Simulation summary

amorphous In-Ga-Zn-O (In:Ga:Zn = 2:1:1), 36 In atoms, non-defective cell, melt-quench realization 4 by r²SCAN (remark: not checked against measurements; a learned potential made the glass) -> standard deviation over atoms of the initial-state In 1s shift 0.32 eV, lowest initial-state In 1s binding-energy shift (relative to their mean) -0.87 eV, highest initial-state In 1s binding-energy shift (relative to their mean) 0.64 eV
amorphous ternary oxide containing indium and gallium in a mole ratio of 3 to 1, 54 In atoms, non-defective cell, melt-quench realization 1 by r²SCAN (remark: not checked against measurements; a learned potential made the glass) -> standard deviation over atoms of the initial-state In 1s shift 0.31 eV, lowest initial-state In 1s binding-energy shift (relative to their mean) -0.62 eV, highest initial-state In 1s binding-energy shift (relative to their mean) 0.77 eV